Simulation summary

Calculations on Zn15Sn8GeO32 (space group C2/m) with r²SCANh yield a theoretical electronic band gap E$_{g}$ with SOC included of 1.10 eV, a theoretical density of 6.41 g/cm^3 and a signed distance to the hull of all other phases (positive above) of 66 meV atom⁻¹.
Calculations on Ba$_{24}$AuIn$_{16}$P$_{31}$ (space group P1) with HSEsol yield a theoretical electronic band gap E$_{g}$ with SOC included of 0.83 eV, a theoretical density of 4.95 g/cm^3 and a signed distance to the hull of all other phases (positive above) of 23 meV atom⁻¹.